Computed values

At the MACE-MPA-0 (machine-learned potential) level, Sn7Ge4Si in P3m1 (+0.8% biaxial strain in the (0001) plane) shows an E(ε) − E(0) of 0.898 meV atom⁻¹ and an average in-plane stress (tensile positive) of 0.596 GPa.